{"compound": "Fm-3m SrO(100) on R-3m CdCN2(01-12), fit 2", "method": "r2SCAN+rVV10 with HSE06 band edges", "valence-band offset (SrO minus CdCN2) [eV]": -0.210, "conduction-band offset (SrO minus CdCN2) [eV]": 0.968}
{"compound": "NaBr(100)/BaSnO3(100) heterostructure", "method": "r2SCAN+rVV10 with HSE06 band edges", "valence-band offset (NaBr minus BaSnO3) [eV]": 0.715, "conduction-band offset (NaBr minus BaSnO3) [eV]": 3.47}